First-principles data

crystal & symmetry & functional & result \\
\hline
Mg2 O3 V1 & No. 12 & DFT (r2SCAN) & computed smallest direct gap 1.67 eV \\
B4 Hf4 S1 Sn1 & No. 187 & DFT (r2SCAN) & shear modulus 140 GPa; E 335 GPa \\
Zr3ON3Br & Cmcm & r2SCAN+rVV10 & V/N 15.1 Å³/atom \\
As1 Bi1 Sn1 Te1 & No. 11 & rev-vdW-DF2 & calculated density 7.52 g/cm3; decomposition energy (negative if stable) 29 meV/atom; density of states at the Fermi level 0.05 per eV per atom \\